Computed values

With transition-state theory on r²SCAN+rVV10 (no better than guessing on published processes), we obtain for the initial uptake of bis(ethylcyclopentadienyl)ruthenium after the inhibitor N,N-dimethylaniline (100 Pa; a full layer wherever it stays) on bare Ru(0001) surface versus a methylated amorphous SiO$_2$ surface used to model SiOCH, with 2.8 Si-CH$_3$ and 1.4 OH per nm² (precursor pressure at the surface 10 Pa) (remark: this method missed its lab check on sticking probabilities; first steps on ideal surfaces, not a film's selectivity; one patch of a glass that a learned potential made; the limits are for a further step that takes 1 s or no time; the slab may have a lower form; this approach missed its lab check on selectivity; uptake on Ru(0001) is rough; uptake on SiOCH may be too high) a lower limit of log10 of the uptake rate on Ru(0001) over that on SiOCH (150 °C) of 7.6 and a upper limit of log10 of the uptake rate on Ru(0001) over that on SiOCH (150 °C) of 11.5.